First-principles data

rhombohedral ScTi6B4N5 in R3m was studied in isotropic Eliashberg theory in r2SCAN, where its superconducting temperature by isotropic Eliashberg theory in r2SCAN equals 2.5 K.

LiLaMg2 in F-43m was studied in isotropic Eliashberg theory in r2SCAN, where its superconducting temperature by isotropic Eliashberg theory in r2SCAN equals 0.0 K.

Ti4SiN3 in P-3m1 was studied in isotropic Eliashberg theory in r2SCAN, where its superconducting temperature by isotropic Eliashberg theory in r2SCAN equals 4.2 K.

Within isotropic Eliashberg theory in r2SCAN, Ti4N3 in P2/c is found to have a superconducting temperature by isotropic Eliashberg theory in r2SCAN of 0.5 K.

Within isotropic Eliashberg theory in r2SCAN, orthorhombic Sm3Bi7 in Immm is found to have a superconducting temperature by isotropic Eliashberg theory in r2SCAN of 2.6 K.

Within isotropic Eliashberg theory in r2SCAN, hexagonal Zr3Nb2Os3 in P63/mcm is found to have a superconducting temperature by isotropic Eliashberg theory in r2SCAN of 3.1 K.